Q: What does r²SCAN give for Cs2SnI2Cl4 in I4/mmm?
A: The high-frequency dielectric constant ε∞ (r2SCAN) is 3.40.

Task: estimate the GGA-PBE result for KTlLu2O4 in R-3m.
Answer: average volume per atom 16 Å^3/atom

Task: estimate the r²SCAN result for As2PSi3 in Amm2.
Answer: decomposition energy (negative if stable) 19 meV per atom

Q: What does r²SCAN give for iron triantimonide skutterudite?
A: The crystal density is 7.19 g/cm³, the decomposition energy (negative if stable) is 49 meV per atom, the crystal binding energy relative to isolated atoms is 3.03 eV/atom and the density of states at the Fermi energy is 0.16 per eV per atom.